Simulation summary

[DD-PBE0 on HSE06 geometries] w-AlN, H interstitial adjacent to Mg at the Al position, charge +1, spin 1/2, about Cs symmetry, nucleus: N with 4 Al at 1.88 to 1.90 Å, 2.93 Å from the atom with the most spin: a_iso(¹⁴N) = 2.39 MHz, ¹⁴N dipolar HFCC A_dip (A∥ = A_iso + 2A_dip) = 3.57 MHz, e²Qq/h (¹⁴N) = 0.46 MHz, net spin within the atom's Voronoi cell = 0.064 electrons